With r²SCAN, we obtain for η2-AlCu a net spin moment of 0.00 μ_B/atom.
Calculations on the +1.5% strained Pt3Sn/Ru(0001) surface at 1500 Pa and 170 °C with RPBE yield a min. ΔEex with the 2nd layer of 1.15 eV, a barrier for the reaction of atomic oxygen with atomic hydrogen of 0.56 eV and a barrier for the reaction of OH with atomic hydrogen of 0.43 eV.
With r²SCAN, we obtain for tetragonal TaYO4 (space group I41/a, tetragonal) a net spin moment of 0.00 μ_B/atom.
With r²SCAN, we obtain for tetragonal RhTiAc (space group P4/nmm, tetragonal) a net spin moment of 0.00 μ_B/atom.